Calculated properties

Hf3TiC2Se2 [P3m1] was studied in DFT-r2SCAN, where its width of the hyperbolic frequency range equals 0.00 eV and its avg. Im ε_inter for λ from 800 to 2500 nm equals 32.
Within DFT-r2SCAN, tetragonal InMg₄Ca₅ [P4/mmm] is found to have a width of the hyperbolic frequency range of 0.00 eV and an avg. Im ε_inter for λ from 800 to 2500 nm of 11.
tetragonal IrFe₈ [I4/mmm] was studied in DFT-r2SCAN, where its width of the hyperbolic frequency range equals 0.00 eV and its avg. Im ε_inter for λ from 800 to 2500 nm equals 34.
orthorhombic AuIr₅Y₆ [Immm] was studied in DFT-r2SCAN, where its width of the hyperbolic frequency range equals 0.00 eV and its avg. Im ε_inter for λ from 800 to 2500 nm equals 40.
Within DFT-r2SCAN, CaNiIrGa2 [I-4m2] is found to have a width of the hyperbolic frequency range of 0.00 eV and an avg. Im ε_inter for λ from 800 to 2500 nm of 29.
orthorhombic Ga₃PtBa₄ [Pmm2] was studied in DFT-r2SCAN, where its width of the hyperbolic frequency range equals 0.00 eV and its avg. Im ε_inter for λ from 800 to 2500 nm equals 22.
V4MoFe [P4/mmm] was studied in DFT-r2SCAN, where its width of the hyperbolic frequency range equals 0.00 eV and its avg. Im ε_inter for λ from 800 to 2500 nm equals 59.
Within DFT-r2SCAN, MgIn2Ga6 [P6/mmm] is found to have a width of the hyperbolic frequency range of 0.00 eV and an avg. Im ε_inter for λ from 800 to 2500 nm of 55.
trigonal Ag₂PdMg₆ [P-3m1] was studied in DFT-r2SCAN, where its width of the hyperbolic frequency range equals 0.00 eV and its avg. Im ε_inter for λ from 800 to 2500 nm equals 19.
Within DFT-r2SCAN, tetragonal Ga₆IrSr [P4/mmm] is found to have a width of the hyperbolic frequency range of 0.00 eV and an avg. Im ε_inter for λ from 800 to 2500 nm of 41.
orthorhombic AgNiY₂ [Amm2] was studied in DFT-r2SCAN, where its width of the hyperbolic frequency range equals 0.00 eV and its avg. Im ε_inter for λ from 800 to 2500 nm equals 37.
Within DFT-r2SCAN, La2Cu4AuGa3 [P-4m2] is found to have a width of the hyperbolic frequency range of 0.00 eV and an avg. Im ε_inter for λ from 800 to 2500 nm of 41.
Within DFT-r2SCAN, orthorhombic RhNb₃C [Cmcm] is found to have a width of the hyperbolic frequency range of 0.00 eV and an avg. Im ε_inter for λ from 800 to 2500 nm of 50.
tetragonal Sn₄AuPd [P4/mmm] was studied in DFT-r2SCAN, where its width of the hyperbolic frequency range equals 0.00 eV and its avg. Im ε_inter for λ from 800 to 2500 nm equals 37.
orthorhombic Ni₄YAs [Cmmm] was studied in DFT-r2SCAN, where its width of the hyperbolic frequency range equals 0.00 eV and its avg. Im ε_inter for λ from 800 to 2500 nm equals 44.
Pd3Zn8 [C2/m] was studied in DFT-r2SCAN, where its width of the hyperbolic frequency range equals 0.00 eV and its avg. Im ε_inter for λ from 800 to 2500 nm equals 36.
tetragonal InIrGe [P4/nmm] was studied in DFT-r2SCAN, where its width of the hyperbolic frequency range equals 0.00 eV and its avg. Im ε_inter for λ from 800 to 2500 nm equals 33.
LaZn4 [I4/mmm] was studied in DFT-r2SCAN, where its width of the hyperbolic frequency range equals 0.00 eV and its avg. Im ε_inter for λ from 800 to 2500 nm equals 37.
Y3IrAgAuIn3 [P-6] was studied in DFT-r2SCAN, where its width of the hyperbolic frequency range equals 0.00 eV and its avg. Im ε_inter for λ from 800 to 2500 nm equals 30.
tetragonal PtRh₃Mg₄ [I4/mmm] was studied in DFT-r2SCAN, where its width of the hyperbolic frequency range equals 0.00 eV and its avg. Im ε_inter for λ from 800 to 2500 nm equals 20.
Within DFT-r2SCAN, monoclinic Ga₄Mg₇La₃ [C2/m] is found to have a width of the hyperbolic frequency range of 0.00 eV and an avg. Im ε_inter for λ from 800 to 2500 nm of 41.
Within DFT-r2SCAN, orthorhombic Rh₃CoV₂ [Cmmm] is found to have a width of the hyperbolic frequency range of 0.00 eV and an avg. Im ε_inter for λ from 800 to 2500 nm of 56.
Within DFT-r2SCAN, orthorhombic WNb₆Ta₅ [Immm] is found to have a width of the hyperbolic frequency range of 0.00 eV and an avg. Im ε_inter for λ from 800 to 2500 nm of 15.
CaPt2InSi [P4/nmm] was studied in DFT-r2SCAN, where its width of the hyperbolic frequency range equals 0.00 eV and its avg. Im ε_inter for λ from 800 to 2500 nm equals 37.
Within DFT-r2SCAN, orthorhombic CuScGe₂ [Cmcm] is found to have a width of the hyperbolic frequency range of 0.00 eV and an avg. Im ε_inter for λ from 800 to 2500 nm of 47.
Within DFT-r2SCAN, CaAuZn2Ga [Imm2] is found to have a width of the hyperbolic frequency range of 0.00 eV and an avg. Im ε_inter for λ from 800 to 2500 nm of 30.
Within DFT-r2SCAN, Mg8Ni2In [C2/m] is found to have a width of the hyperbolic frequency range of 0.00 eV and an avg. Im ε_inter for λ from 800 to 2500 nm of 52.
Within DFT-r2SCAN, trigonal MgScB [P-3m1] is found to have a width of the hyperbolic frequency range of 0.00 eV and an avg. Im ε_inter for λ from 800 to 2500 nm of 43.
Within DFT-r2SCAN, orthorhombic MoTa₃ [Cmmm] is found to have a width of the hyperbolic frequency range of 0.00 eV and an avg. Im ε_inter for λ from 800 to 2500 nm of 31.
Within DFT-r2SCAN, ScHfPd2Al4 [Amm2] is found to have a width of the hyperbolic frequency range of 0.00 eV and an avg. Im ε_inter for λ from 800 to 2500 nm of 31.
orthorhombic Rh₆Sc₅Y [Cmmm] was studied in DFT-r2SCAN, where its width of the hyperbolic frequency range equals 0.00 eV and its avg. Im ε_inter for λ from 800 to 2500 nm equals 39.
trigonal Hf₄Mg₂CN [P-3m1] was studied in DFT-r2SCAN, where its width of the hyperbolic frequency range equals 0.00 eV and its avg. Im ε_inter for λ from 800 to 2500 nm equals 21.